| crystal | space group | system | theory | result |
|---|---|---|---|---|
| tetragonal Nb5Mo (110) | P4/mmm, tetragonal | film 6.9 angstroms in thickness | DFT (PBEsol) | electronic density of states near the Fermi level (within about 0.2 eV) 1.082 states/eV per atom |
| rhombohedral Rh4Co (11-20) | R-3m, rhombohedral | film 7.9 angstroms in thickness | DFT (r2SCAN) | electronic density of states near the Fermi level (within about 0.2 eV) 1.297 states/eV per atom; spin polarization near EF -4.11 %; largest atomic spin magnetic moment 2.237 μB |